Calculated properties

r²SCAN run on silver at the [1-10] tilt Σ3 (111) symmetric coincidence-site-lattice grain boundary in BCC Mo, solute concentration at the boundary of 1 atom/0.69 nm² (remark: this method missed its lab check) finished: segregation energy at the preferred site with respect to the substitutional position in bulk Mo (negative = exothermic) = -1.32 eV